Calculated properties

| crystal | symmetry | case | functional | remark | principal ¹¹⁵In hyperfine value (smallest in size) [MHz] | principal ¹¹⁵In hyperfine value (middle in size) [MHz] | principal ¹¹⁵In hyperfine value (largest in size) [MHz] |
|---|---|---|---|---|---|---|---|
| c-In₂O₃ | - | Mg-N pair (Mg_In–N_O), charge +2, spin 1, on the In site with 6 O at a mean 2.19 Å, about C1 symmetry, nucleus: In with 5 O at 2.10 to 2.18 Å and 1 N at 2.51 Å, 2.51 Å from the atom with the most spin | HSE06 | the isotropic part lacks core polarization | 5.92 | -13.4 | -14.6 |
| InGaZnO4 | P2/m | Rh on Ga's site, Ga and Zn ordered in rows, charge 0, spin 1, about Cs symmetry, nucleus: In with 6 O at 2.16 to 2.24 Å, 3.67 Å from the atom with the most spin | HSE06 | the isotropic part lacks core polarization | 1.77 | 1.90 | 3.18 |
| InP | - | C-C pair (C_P–C_P), charge +1, spin 1/2, about Cs symmetry, nucleus: In with 3 P at 2.55 to 2.60 Å, with the most spin, mean of 2 alike | HSE06 | this charge is never the stable one; the isotropic part lacks core polarization | 930 | 938 | 1087 |